First-principles data

Ca2Mg2(CN2)N2 in P63/mmc by HSE -> calculated band-gap energy 3.97 eV
WO3 in P-421c, no spin by r²SCAN -> calculated band-gap energy 1.95 eV; vs lab value: WO3 (phase not stated): band gap 2.7 eV (indirect, approximate)
LiFe₃Te₄ in P4̄3m by r²SCAN -> calculated band-gap energy 0.13 eV
Bi2Al4O9 in Pbam by HSE -> calculated band-gap energy 4.09 eV
FePtP₆ in Pn3̄ by HSE -> calculated band-gap energy 0.50 eV
Pd₃SnO₈ in P2₁/c by HSE -> calculated band-gap energy 1.77 eV
Rh2O3(II)-type Al₂O₃ by DD-RSH-CAM -> calculated band-gap energy 9.33 eV; vs lab value: Al2O3 (α (sapphire), R-3c): band gap 8.8 eV
Ba2CrO4 in Pnma by r2SCAN+U -> calculated band-gap energy 1.83 eV
Pt₁₆Sn₁₆S₁₅ in R3 by HSE -> calculated band-gap energy 0.68 eV
RaTcO3 in R-3m by HSE -> calculated band-gap energy 2.78 eV
Ti₅WO₁₃ in P1̄ by r²SCAN -> calculated band-gap energy 2.40 eV
cubic BaSnO3 in Pm-3m by DD-RSH-CAM with spin-orbit coupling -> calculated band-gap energy 3.70 eV; vs lab value: band gap 3.1 eV (perovskite)